DFT results

Formula & Case & Theory & Remark & ΔE_seg for the lowest-energy segregation site, bulk NiSi2 substitutional reference (negative = attractive) [eV] \\
\hline
Cu_Si substitutional defect at the Σ11 (113) symmetric [1-10]-tilt grain boundary in fluorite NiSi2 & areal solute density 1/0.72 nm⁻² & RPBE & not checked against measurements; the solute relaxes over 1 Å off that site & 0.08 \\